Simulation summary

RPBE gives hexagonal antiperovskite Ba<sub>3</sub>NSb a ΔE<sub>f</sub> of -0.7 eV/atom. DFT-PBEsol predicts that HgSn<sub>3</sub> in #194 (remark: doubtful) has a DOS near E<sub>F</sub> (about ±0.2 eV) of 0.454 states/eV per atom.